Simulation summary

Q: What does vdW-DF3-opt2 give for Al4AsPSb2 [C2] (remark: doubtful: it includes the strain energy of another functional's geometry)?
A: The excess enthalpy over a mechanical mixture of I-42d Al₂AsSb and I-42d Al₂PSb is 1.151 meV per atom.